crystal; case; functional; remark; Bader charge of Ru (ground state) [e]; Bader charge of Ru (with the core hole, counting its charge) [e]
(0001) face of ruthenium with 25% of its hcp hollows filled by oxygen in a 2×2 superstructure; "surface Ru atom (bonded to 9 Ru, and to Cl of the adsorbate; 1.2 Å below the adsorbate-free surface's top heavy atom) beside intact adsorbed SiH2Cl2, coverage 0.99 per nm²"; r2SCAN on r2SCAN+rVV10 geometries; at best metastable, as a reacted form is lower; 0.06; -0.22